{"compound": "TlSbTeSe", "space_group": "R3m", "method": "r2SCAN+rVV10", "energy separation ΔE to the next valence band [eV]": 1.48}
{"compound": "VO(AsO₄)", "space_group": "Pna2₁, orthorhombic", "method": "DFT (r2SCAN)", "energy separation ΔE to the next valence band [eV]": 0.00}
{"compound": "Hg2MoO3(SeO3)", "space_group": "Pbcm", "method": "DFT (r2SCAN)", "energy separation ΔE to the next valence band [eV]": 0.00}
{"compound": "BaGeB₂S₆", "space_group": "P1, triclinic", "method": "DFT (r2SCAN)", "energy separation ΔE to the next valence band [eV]": 0.15}